Task: estimate the r2SCAN result for Ge1 Si7 Ta2 W2 (space group #44) (1:1 superlattice).
Answer: average nearest-neighbor distance around Ta (CN = 10) 2.662 Å

Q: What does r2SCAN give for Ge1 Si3 Ta1 W1 (space group #8)?
A: The average nearest-neighbor distance around Ta (CN = 10) is 2.694 Å.